We ran HSE06 on an O vacancy with added N near the interface of Al₂O₃ on cation-terminated In₀.₅Ga₀.₅As(001) (0.1 Å below interface 1 on the In₀.₅Ga₀.₅As side, top Al₂O₃/cation-terminated In₀.₅Ga₀.₅As(001) interface) (remark: one site in one model; a metastable level; includes a wider rearrangement of the stack; this method missed its lab check) and found that its defect transition level (0/-1) above EV of In₀.₅Ga₀.₅As is 0.26 eV.